LiDyW2O8 (P2/c) by HSE06 hybrid DFT -> optical permittivity ε$_{opt}$ 3.81, min ω$_{opt}$(Γ) 41 1/cm, highest zone-centre phonon wavenumber with the longitudinal-optical (LO) correction 956 1/cm
cubic Cd$_{23}$Th$_{6}$ (Fm$\bar{3}$m) by r2SCAN meta-GGA -> site magnetic moment (max.) 0.17 Bohr magnetons, spontaneous magnetization 0.04 T, abs(P(E$_{F}$)) 12 %, min(E$_{non}$-FM) − E$_{FM}$ 9 meV per magnetic atom
cubic ScCoTe (F$\bar{4}$3m) by r2SCAN meta-GGA -> net magnetic moment μ 0.00 μB/atom
rhombohedral Ho$_{2}$CCl$_{2}$ (R$\bar{3}$m) by DEVSIM, from AMSET on HSE06's bands -> on-state current of the n-type transistor 401 μA/μm
Ti4SnSe8 (R-3m) by r2SCAN+rVV10 -> formation energy per atom -1.17 eV/atom
A15 SnTa$_{3}$ (210) surface by r2SCAN meta-GGA -> surface energy σ 2.24 J m⁻²
orthorhombic PtCa$_{2}$O$_{4}$ (Pbam), temperature: 300, grain: 20 by Boltzmann equation in r2SCAN -> direction-averaged lattice contribution to the thermal conductivity at 300 K from Boltzmann transport theory at the r2SCAN level 16.60 W/mK, smallest eigenvalue of the κ$_{L}$ tensor at 300 K (r2SCAN-BTE) 8.44 W/mK, ratio of κ$_{L}$ in the most conductive direction to that in the least conductive at 300 K (Boltzmann transport, r²SCAN) 3.55, mean relative spectral width of the phonon modes at 300 K from Boltzmann transport theory at the r²SCAN level 1.15 %, relative coherence contribution to the lattice thermal conductivity at 300 K (BTE, r2SCAN) 1.78 %, r²SCAN κ$_{l}$,avg at T = 300 K and grain size d = 20 nm 6.12 W/mK
triclinic TiSr$_{4}$N$_{4}$ (P$\bar{1}$) by HSE06 hybrid DFT -> calculated smallest direct gap 2.14 eV, calculated E$_{g}$^SOC 1.96 eV, crystal density 4.59 g/cm3, E$_{hull}$ (compound itself excluded from the hull) -6 meV atom⁻¹
orthorhombic CoMoB$_{2}$ (102) surface (Pnma) by r2SCAN meta-GGA -> surface energy σ 2.95 J m⁻²
zinc-blende magnesium selenide (F$\bar{4}$3m) by the Bethe-Salpeter equation (on r2SCAN's bands) -> lowest singlet exciton binding energy from the Bethe–Salpeter equation 0.174 eV, splitting between the lowest singlet and the lowest bright exciton 0.000 meV, splitting between the lowest singlet and the first non-dark singlet 0.000 meV, total oscillator strength per unit volume of the lowest-energy bright exciton 1.96 per nm³, oscillator strength of the first bright exciton along its strongest polarization direction 2.0 per nm³, E(S$_{1}$) − E(T$_{1}$) 15.1 meV
Ga2MoO6 (P42/mnm) by HSE06 hybrid DFT -> calculated band gap 2.10 eV
orthorhombic rubidium chromate (Rb$_{2}$CrO$_{4}$) (Pnma) by r2SCAN meta-GGA -> shear modulus 14 GPa, Young's modulus 36 GPa